{"compound": "(111)-oriented polar orthorhombic Hf0.5Zr0.5O2 (space group Pca2_1) between short-circuited (0001)-oriented ruthenium electrodes", "system": "6 cation planes thick, ordered alloy, hcp Ru strained to fit the film, abrupt single-domain model, polarization counted from cubic fluorite, with W in place of all the outermost cations and 1 O added for each outermost cation at its top interface, polarized toward the top interface", "method": "r2SCAN+rVV10", "remark": "not checked against measurements; the film became distorted at an interface", "ratio of the out-of-plane polarization in the middle of the film to that of the bulk [%]": 82}
{"compound": "(001)-oriented polar orthorhombic Hf0.5Zr0.5O2 (space group Pca2_1) between short-circuited (110)-oriented tungsten electrodes", "system": "8 cation planes thick, ordered alloy, bcc W strained to fit the film, abrupt single-domain model, polarization counted from cubic fluorite, with 1/2 O added and 1/2 H added for each outermost cation at its top interface, polarized toward the top interface", "method": "r2SCAN+rVV10", "remark": "not checked against measurements", "ratio of the out-of-plane polarization in the middle of the film to that of the bulk [%]": 102}